Computed values

Crystal	Method	Remark	E$_a$ from the adsorbed reactant [eV]
surface reaction SiCl$_2$OCH(CH$_3$)$_2$(ad) → CH$_3$CH(CH$_3$)O(ad) + SiCl$_2$(ad) on Si-terminated TiSi$_2$(021) (C49 phase, axis order a < c < b)	r²SCAN+rVV10//rev-vdW-DF2	the same calculation in rev-vdW-DF2 missed its lab check	0.69
CH$_3$CH$_2$CH(a) → CH$_3$CH$_2$C(a) + H(a) on the Rh(211) facet	rev-vdW-DF2	this method missed its lab check	0.20